formula	space group	method	result
trirutile-type lithium hexafluorogermanate	-	r²SCAN	electron density of states mass 0.85 m_e; effective density of conduction states at 300 K 2e+19 per cm³; distance to the next conduction band 0.88 eV; hole mass 4.2 m_e; hole density of states mass 3.8 m_e; effective density of valence states at 300 K 1.8e+20 per cm³
Y₃RhIr₂In₃	P6̄2m	r²SCAN	electrons per atom (filled shells, Y 4d) 2.0; band centre from the Fermi level (filled shells, Y 4d) -2.56 eV; electrons per atom (filled shells, Rh 4d) 8.5; band centre from the Fermi level (filled shells, Rh 4d) -2.25 eV; electrons per atom (filled shells, Ir 5d) 8.2; band centre from the Fermi level (filled shells, Ir 5d) -2.33 eV
rock-salt EuS	Fm-3m	r2SCAN+rVV10	site moments (Eu) 6.77 μB; site moments (S) -0.07 μB
C₁₁H₁₃N₂O₅PZn	P2₁	r2SCAN+rVV10	elastic constant (C44) 2.9 GPa; elastic constant (C55) 4.9 GPa; elastic constant (C66) 13.6 GPa; elastic constant (C15) 0.7 GPa; elastic constant (C25) -3.0 GPa; elastic constant (C35) 4.9 GPa